First-principles data

When Co2(CO)8 on hydroxylated α-cristobalite SiO2(101) with 4.9 Q3 silanols per nm² (0.61 intact molecules per nm²) is calculated with r2SCAN+rVV10, the surface preparation energy (distortion to the adsorption geometry) is 0.05 eV, the deformation energy of the adsorbate is 0.03 eV, the interaction energy between the distorted adsorbate and distorted surface is -0.77 eV and the nonlocal dispersion contribution to the adsorption energy is -0.46 eV. We ran r2SCAN+rVV10 on NF3 adsorbed on TiN(111), with a full layer of NH in the places of the next N (coverage 1.08 per nm², intact) (remark: an idealized termination; at best metastable, as a reacted form is lower in r2SCAN+rVV10) and found that its surface preparation energy (distortion to the adsorption geometry) is 0.00 eV, its deformation energy of the adsorbate is 0.00 eV, its interaction energy between the distorted adsorbate and distorted surface is -0.20 eV, its nonlocal dispersion contribution to the adsorption energy is -0.15 eV, its change in zero-point vibrational energy on adsorption is 0.01 eV and its highest harmonic wavenumber of the adsorbate is 1033 cm^-1. We ran r2SCAN+rVV10 on PCl3 adsorbed on fluorinated α-Al2O3(0001), with 15.3 bridging F per nm² (coverage 0.73 per nm², intact) and found that its surface preparation energy (distortion to the adsorption geometry) is 0.00 eV, its deformation energy of the adsorbate is 0.00 eV, its interaction energy between the distorted adsorbate and distorted surface is -0.31 eV, its nonlocal dispersion contribution to the adsorption energy is -0.25 eV, its change in zero-point vibrational energy on adsorption is 0.01 eV and its highest harmonic wavenumber of the adsorbate is 503 cm^-1. When PH3 adsorbed on fluorinated monoclinic HfO2(001), with 7.6 bridging F per nm² (coverage 0.95 per nm², intact) is calculated with r2SCAN+rVV10 (remark: one of several forms of this termination; the surface is metastable, as it has a lower form), the surface preparation energy (distortion to the adsorption geometry) is 0.16 eV, the deformation energy of the adsorbate is 0.07 eV, the interaction energy between the distorted adsorbate and distorted surface is -1.10 eV, the nonlocal dispersion contribution to the adsorption energy is -0.20 eV, the change in zero-point vibrational energy on adsorption is 0.08 eV and the highest harmonic wavenumber of the adsorbate is 2477 cm^-1.